dimer-reconstructed Si(100)-(2×1) surface with each dimer atom capped by one Cl, etch step (*Si)SiCl3 + Br(g) → *Si• + SiBrCl3(g) (Br• breaking the last Si-Si back bond; once the site has reacted with 2 Cl2), surface unit cell of 1.18 nm² by RPBE//r²SCAN+rVV10 (remark: r2SCAN+rVV10 missed its lab check on barriers; a lower path may exist; includes the strain of a crowded layer; semilocal DFT tends to lower or remove radicals' barriers; without the halogen atom's spin-orbit coupling) -> transition-state energy (relative to the separated reactants) 0.59 eV
α-cristobalite SiO2(101) with 4.9 Q3 silanols (single Si-OH) per nm², reaction O-W(NtBu)2(NMe2)* + O3 → O-W(NtBu)2(NMeCH2-OOOH)* (oxidant's insertion; following O-H* + W(NtBu)2(NMe2)2 → O-W(NtBu)2(NMe2)* + HNMe2; the grafted W is bonded to one O of the surface), surface cell area 1.63 nm² by r²SCAN+rVV10 (remark: not checked against measurements; a higher saddle may lie on the way; a lower path may exist; one determinant describes ozone poorly) -> transition-state energy (relative to the separated reactants) -0.30 eV, reverse barrier 1.75 eV